Task: estimate the derived from r2SCAN and from the RPA on formation and cohesion (on r2SCAN's orbitals) result for PdP2 (C2/c).
Answer: discrepancy in energy of formation between the random-phase approximation and the exchange-correlation functional 0.04 eV per atom